Simulation summary

- low-density amorphous InGaZnO4 (5.24 g/cm³), Zn atom (bonded to 4 O; 3.91 Å from the defect) at an O vacancy (charge 0; the missing O was bonded to 2 In and 1 Ga; nearest metals In at 1.7 Å, In at 1.8 Å, Ga at 2.2 Å, Ga at 2.9 Å and In at 3.4 Å): DFT (r2SCAN) (remark: not checked against measurements; a learned potential made the glass; with the core hole its sign may differ) initial-state chemical shift of the Zn 1s binding energy from its mean in the defect-free film -0.45 eV, initial-state Zn 1s core-level binding energy shift relative to the same atom in the defect-free structure -0.45 eV